Computed values

crystal & symmetry & system & measured & method & remark & result \\
\hline
MoN$_{4}$Sc$_{4}$ & P4mm & - & - & DFT-r2SCAN & - & largest atom-resolved magnetic moment 0.42 Bohr magnetons; saturation magnetization 0.00 T; absolute DOS spin polarization at E$_{F}$ 0.00 %; lowest energy among non-FM spin configurations, referenced to FM -28 meV per magnetic atom \\
Co$_{4}$Ge$_{4}$Ta & P2$_{1}$ & - & - & DFT-r2SCAN & - & E$_{form}$ -0.14 eV/atom \\
Rh2Pd3Bi4 & Amm2 & - & - & r²SCAN+rVV10 & - & V/N 20.5 Å^3/atom \\
Al$_{2}$MgSb$_{4}$Sn & I$\bar{4}$2m & - & - & r²SCAN+rVV10 & - & calculated band gap 0.82 eV \\
Ti3MnN & Pm-3m & double counting: fixed, bands: r2scan, kelvin: 600 & - & r²SCAN+DMFT at 600 K with a fixed double counting, paramagnetic & - & calculated paramagnetic-phase band gap from dynamical mean-field theory 0.0 eV; maximum persistent local magnetic moment along one axis in the paramagnetic state (DMFT) 2.23 Bohr magnetons; largest single-axis instantaneous local moment from dynamical mean-field theory 2.89 Bohr magnetons \\
Li$_{6}$MnO$_{4}$ & P$\bar{4}$2m & - & - & r²SCAN+U & - & total magnetic moment per atom 0.00 μB per atom \\
hexagonal Laves phase Fe$_{2}$Hf(21$\bar{3}$0) slab & - & - & - & DFT-r2SCAN & - & E$_{surf}$ 2.68 J/m2 \\
Ag2InAlO4 & Pbcm & - & - & DFT-r2SCAN & - & V/N 12.8 Å^3/atom \\
Be$_{2}$Ni & I4/mmm & - & - & DFT-r2SCAN & - & frequency of the lowest-lying optic mode at the zone centre 406 cm^-1; highest zone-centre vibrational wavenumber excluding the longitudinal-optical (LO) shift 594 cm^-1 \\
NaFeMoO5 & C2/c & - & - & DFT-r2SCAN & - & theoretical density 4.03 g cm⁻³; E$_{compound}$ − E$_{competing}$ phases 76 meV per atom; energy of cohesion 5.16 eV/atom \\
Y6Co13Cu5 & Amm2 & - & - & DFT-r2SCAN & - & E$_{form}$ -0.12 eV/atom \\
Ni$_{3}$O$_{4}$ & Cmmm & - & - & r²SCAN+U & - & theoretical density 5.75 g cm⁻³; E$_{compound}$ − E$_{competing}$ phases 10 meV per atom \\
CuNi$_{2}$Si$_{2}$ & Pmc2$_{1}$ & - & - & DFT-r2SCAN & - & E$_{form}$ -0.36 eV/atom \\
La$_{2}$MgNiO$_{5}$ & P2$_{1}$/m & - & - & r²SCAN+U & - & theoretical density 6.06 g cm⁻³ \\
B$_{2}$F$_{3}$O$_{3}$Sb & P2$_{1}$ & - & - & r²SCAN+rVV10 & - & V/N 11.9 Å^3/atom \\
ZrTiVMn3 & R3m & - & - & DFT-r2SCAN & - & largest atom-resolved magnetic moment 2.93 Bohr magnetons; saturation magnetization 0.47 T; absolute DOS spin polarization at E$_{F}$ 28 % \\
NaCr3O8 & C2/m & - & - & r²SCAN+U & - & total magnetic moment per atom 0.00 μB per atom \\
Ge$_{2}$La$_{3}$Mg$_{3}$Pt & P$\bar{6}$2m & - & - & DFT-r2SCAN & - & V/N 24.4 Å^3/atom \\
Ce2YPaO8 & I-4m2 & - & - & DFT-r2SCAN & - & E$_{form}$ -3.87 eV/atom \\
Ni$_{5}$Pt$_{7}$ & P4/mmm & double counting: fixed, bands: r2scan, kelvin: 600 & - & r²SCAN+DMFT at 600 K with a fixed double counting, paramagnetic & - & calculated paramagnetic-phase band gap from dynamical mean-field theory 0.0 eV \\
LiI & Fm-3m & - & band gap 6.1 eV (NaCl structure) & r²SCAN+rVV10 & - & calculated band gap 4.96 eV \\
BCsFeO$_{11}$P$_{3}$ & Pnma & - & BCsFeO11P3 (phase not stated): density 3.434 g/cm³ (orthorhombic, calculated from X-ray cell) & r²SCAN+U & - & theoretical density 3.31 g cm⁻³; E$_{compound}$ − E$_{competing}$ phases 11 meV per atom \\
BrF (bromine monofluoride) & P2$_{1}$2$_{1}$2$_{1}$ & - & - & DFT-HSE06 & - & calculated minimum direct band gap 3.44 eV \\
Fe$_{3}$Ge & Pm$\bar{3}$m & - & - & r²SCAN+DMFT at 600 K with a fixed double counting, paramagnetic & - & calculated paramagnetic-phase band gap from dynamical mean-field theory 0.0 eV; largest single-axis instantaneous local moment from dynamical mean-field theory 2.27 Bohr magnetons; maximum persistent local magnetic moment along one axis in the paramagnetic state (DMFT) 1.67 Bohr magnetons \\
C19N & P-1 & - & - & r²SCAN+rVV10 & - & V/N 8.6 Å^3/atom \\
B$_{6}$Fe$_{12}$Mg$_{3}$Ni$_{8}$ & Fm$\bar{3}$m & - & - & DFT-r2SCAN & - & total magnetic moment per atom 1.19 μB per atom \\
CuIn$_{2}$N$_{5}$Si$_{2}$ & Pbcm & - & - & DFT-r2SCAN & - & V/N 12.8 Å^3/atom \\
Ni2Fe3Te3 & Cmcm & - & - & DFT-r2SCAN & - & V/N 17.9 Å^3/atom \\
BiF$_{5}$Sn & P2$_{1}$/c & - & - & r²SCAN+rVV10 & - & theoretical density 6.72 g cm⁻³ \\
F$_{6}$Mn$_{2}$SiTe & Fdd2 & - & - & r²SCAN+U & - & theoretical density 3.68 g cm⁻³; E$_{compound}$ − E$_{competing}$ phases 69 meV per atom \\
Gd$_{3}$O$_{7}$Ru & Cmc2$_{1}$ & - & - & DFT-r2SCAN & - & bulk modulus B 133 GPa \\
InNiPd$_{6}$Te & P4/mmm & - & - & DFT-r2SCAN & the magnetic order is undecided & total magnetic moment per atom 0.12 μB per atom \\